First-principles data

1. CuNa5Sb2 in R-3m: PBE+D3(BJ) formation energy -0.29 eV atom⁻¹
2. kyanite (Al2O5Si), Ge replacing Al (Ge_Al) (site 3 of 4), site fraction 1/8: r²SCAN unit cell dimension a 5.643 Å, length of lattice vector b 7.188 Å, unit-cell parameter c 7.932 Å, average bond length at the dopant site (6 nearest neighbors) 2.047 Å, change in cell volume per atom 3.228 %